{"compound": "Mo(C6H6)2 on OH/H-terminated Si(100)-(2×1), one of each per dimer, with the OH groups all on one side of the dimer row", "system": "coverage 0.85 × 10¹⁴ cm⁻², molecular state", "method": "r2SCAN+rVV10", "remark": "not checked against measurements; the surface is metastable, as it has a lower form", "E_ad (negative values indicate attraction to the surface) [eV]": -0.90}